Within DFT (LDA), ditantalum pentoxide in Pbam (remark: doubtful: it includes the strain energy of another functional's geometry) is found to have an energy per atom referenced to the Pmmn structure of 134.4 meV per atom.